Formula, System, Theory, Remark, "Mean ICOHP of the intact back bonds to Ge, Si before the modification (surface Ge bonded to 1 Cl of the added atoms) [eV]", "Mean ICOHP of the intact back bonds to Ge, Si after the modification (surface Ge bonded to 1 Cl of the added atoms) [eV]"
"Si0.5Ge0.5(100)-(2×1), with one H on each dimer atom, after replacing 4.9 H per nm² by Cl", 1.23 nm² cell, r2SCAN+rVV10, from a provisional projection; one random arrangement of the alloy, -5.13, -5.05